DFT results

BaSrMg4Ag6 (space group P6/mmm, #191) ((10-10) biaxial strain, ε∥ = +4.5%, ε⊥ = 0) was studied in r²SCAN (remark: doubtful), where its energy relative to the unstrained cell equals 30.65 meV/atom. Within GGA-PBEsol, Na2SnGeCl6 (space group R3, #146) (ε = -1.5% along [1-100], all other strain components zero) is found to have an energy relative to the unstrained cell of 0.330 meV/atom and a uniaxial stress, positive in tension of -0.258 GPa.